First-principles data

When TiNiSi$_{4}$ (R$\bar{3}$m, No. 166) is calculated with PET-OMat-S (machine-learned potential), the cell volume per atom is 14.8 Å^3/atom.
We ran r2SCAN+rVV10 on an aluminum-on-germanium substitution (Al$_\text{Ge}$) (site 2 of 4) in Ge$_{2}$SiN$_{4}$ (Pm, No. 6) (sublattice concentration 1/8) (remark: doubtful: the moment doesn't fit the electron count, so bands are partly filled on this k-mesh) and found that its total spin moment m$_{s}$ of the cell is 0.576 μB and its maximum local spin moment is 0.183 μB.